According to PET-OMat-S (machine-learned potential), InAlGa2S6 (space group Cm) (+1.5% uniaxial strain along [010]) has a strain energy per atom of 1.485 meV/atom and a σ (uniaxial, tension positive) of 1.511 GPa.
According to rSCAN, ZrPtSi<sub>2</sub> (space group Pmc2<sub>1</sub>) (uniaxial strain ε = +2% along [010]) has a calculated electronic band gap of 0.00 eV.
According to DFT (PBEsol), Mo<sub>2</sub>Rh<sub>3</sub> (space group P-3m1) (at 20 GPa) has a mean density of states in a window of roughly ±0.2 eV centred on E<sub>F</sub> of 1.215 states/eV per atom.
At the SevenNet-0+D3(BJ) (machine-learned potential) level, ordered Mg<sub>0.5</sub>Zn<sub>0.5</sub>Se (space group Pmn2<sub>1</sub>) shows a G<sub>Hill</sub> of 18.56 GPa and a modulus of elasticity (Hill average) of 50.02 GPa.
At the PET-MAD-S 1.6+D3(BJ) (machine-learned potential) level, α-PtO<sub>2</sub> (space group P-3m1) (+3.6% (0001) biaxial strain, out-of-plane dimension fixed) shows a lowest ω<sub>opt</sub>(Γ) (< 0 if imaginary) of 475.6 cm-1.
According to DFT (PBEsol), Hf<sub>2</sub>Ge<sub>2</sub>PI (space group P4mm) has a calculated electronic band gap of 0.00 eV.
According to PET-MAD-S 1.6+D3(BJ) (machine-learned potential), ZrPtSe<sub>4</sub> (space group P2/c) (-0.5% (100) biaxial strain) (remark: without LO-TO splitting) has a highest Γ-point phonon frequency of 246 cm-1.
At the LDA (VWN) level, Cu<sub>2</sub>NiSn (space group Pm) (shear strain of +4.5% between the [001] and [010] directions) shows a calculated electronic band gap of 0.00 eV.
At the PBE+D3(BJ) level, ordered InSe<sub>0.75</sub>S<sub>0.25</sub> (space group P-6m2) shows a volume per atom of 28.5 Å³/atom.
At the DFT (PBE) level, ordered In<sub>0.5</sub>Ga<sub>0.5</sub>N (space group Pmc2<sub>1</sub>) shows a d<sub>max</sub> from In to its first coordination shell of 2.189 Å.
According to r2SCAN meta-GGA, LaYNb2O8 (space group C2) (remark: doubtful) has an effective mass of electrons of 1.36 m0.
According to GW (G0W0 from PBE), Ti<sub>3</sub>SiO<sub>8</sub> (space group C2/m) (-2% (001) biaxial strain) has a calculated electronic band gap of 3.02 eV.
At the DFT (PBEsol) level, Si<sub>2</sub>GeO<sub>6</sub> (space group C222) (-1.6% (001) biaxial strain) (remark: doubtful) shows an orientationally averaged effective hole mass (harmonic average) of 2.485 m0.
According to DFT (PBEsol), EuYbMg<sub>4</sub>Bi<sub>4</sub> (space group C2/m) has an E<sub>form</sub> of -0.59 eV/atom.
According to DFT (PBE), Cu3Au-type Pt<sub>3</sub>Zn (cell parameters taken from Pt<sub>3</sub>Ag) has a calculated electronic band gap of 0.00 eV.
According to SCAN, BaAg<sub>2</sub>As<sub>2</sub> (space group I4/mmm) (uniaxial strain ε = +3% along [100]) has a mean density of states in a window of roughly ±0.2 eV centred on E<sub>F</sub> of 0.327 states/eV per atom.